Simulation summary

monoclinic InKO₈S₂ [No. 12] | r2SCAN | electron DOS effective mass 0.81 m_0 | CB effective density of states at 300 K 1.8e+19 cm⁻³ | energy offset of the second conduction band from the first 2.67 eV | effective mass (holes) 3.9 m_0 | density of states effective mass of holes 4.4 m_0 | effective density of states for holes at T = 300 K 2.3e+20 cm⁻³
monoclinic CaCuMnTe₃ [No. 11] | r²SCAN+rVV10 | Te 5p PDOS per atom integrated over occupied states 4.9 | occupied Te 5p band center relative to the Fermi level -2.75 eV